- 3R-moly disulfide, interstitial C: r²SCAN+rVV10 Bader charge of the C atom in charge state -1 -1.07 e, Bader charge of the C atom in charge state -2 -1.05 e